Task: estimate the r²SCAN+rVV10 result for CsAlTiO$_4$ in #33.
Answer: volume 17.9 Å³/atom